With r²SCAN and r²SCAN+rVV10, we obtain for Sr2GeP2 in P2_1/c a static k value of 15.8.
With DFT-r2SCAN, we obtain for SrCa2WO6 in R3 (at 300 K) a median mean free path of heat carriers of 38 nm, a median velocity of the phonons responsible for heat conduction of 2.9 km/s and a τ_median of heat-conducting phonons of 10 ps.
Calculations on inverse Heusler Fe2NiSi with DFT-PBEsol yield a current-weighted electron mean free path at 300 K of 11 nm and a spin polarisation of the current towards the majority spin of 84 %.
With DFT-r2SCAN, we obtain for Hf2N2Se in P6_3/mmc (at 300 K) a median mean free path of heat carriers of 38 nm, a median velocity of the phonons responsible for heat conduction of 2.4 km/s and a τ_median of heat-conducting phonons of 18 ps.